| crystal | space group | system | method | remark | ΔE$_{f}$ [eV] |
|---|---|---|---|---|---|
| MoW$_{3}$O$_{12}$ | P4mm, tetragonal | neutral V$_{\mathrm{W}}$ (site 2 of 3), 32-atom cell, from the pure elements | LAK | doubtful: it includes the strain energy of another functional's geometry | 18.91 |
| Tl3AsSe3 | R3m | neutral Tl interstitial, 28-atom cell, from the pure elements | LDA | doubtful: it includes the strain energy of another functional's geometry | 0.27 |
| Ta2WMoAl12 | Pmmm | neutral Al vacancy (site 6 of 6), 32-atom cell, from the pure elements | LAK | doubtful: it includes the strain energy of another functional's geometry | 1.06 |
| GaAl4Sb5 | Cm | neutral Sb-on-Al antisite (site 2 of 2), 50-atom cell, from the pure elements | r2SCAN | - | 2.02 |
| WMoP₂Cl₂ | No. 156 | neutral Mo-on-W antisite, referenced to the elemental phases, 24 atoms per supercell, biaxial ε∥ = +2.25% in (0001) | PET-MAD-S 1.6+D3(BJ) (machine-learned potential) | - | -0.37 |
| HfTaNbC3 | P3m1 | neutral Ta vacancy, 24-atom cell, from the pure elements | MACE-MPA-0 (machine-learned potential) | - | 5.62 |
| hcp Hf | P6$_{3}$/mmc, hexagonal | neutral H$_{\mathrm{i}}$, 36-atom cell, from the pure elements | PBE | doubtful: it includes the strain energy of another functional's geometry | -0.25 |
| MgZn4O5 | R3m | neutral O vacancy (site 3 of 5), 30-atom cell, from the pure elements | PBE | - | 3.73 |